formula & system & theory & remark & s-orbital spin population in the atom's PAW sphere [electrons] & p-orbital spin population in the atom's PAW sphere [electrons] & net spin of d character in the atom's projector augmented-wave sphere [electrons] \\
\hline
a-InGaZnO4 (cooling rate 270 K/ps) & In atom (neighbours O at 2.13, 2.14, 2.15, 2.17, 2.23 and 2.51 Å; nearest metal Zn at 2.99 Å; 3.74 Å from the defect) at an O vacancy (charge +1; the missing O was bonded to 2 In, 1 Ga and 1 Zn; nearest metals Ga at 1.9 Å, Zn at 2.0 Å, In at 2.2 Å, In at 2.3 Å and Ga at 3.7 Å) & HSE06 on r2SCAN geometries & a learned potential made the glass; it may ionize in a larger cell; this form is never the stable one in HSE06 & 0.007 & 0.001 & 0.000 \\